Calculated properties

| Compound | Space group | Method | Remark | Energy of mixing from Mg2C3 and Mg2B3 in the C2/m structure [meV/atom] |
|---|---|---|---|---|
| Mg2B2C | C2/m | PBEsol | doubtful: the cell and its end members may not have kept one structure | -101.2 |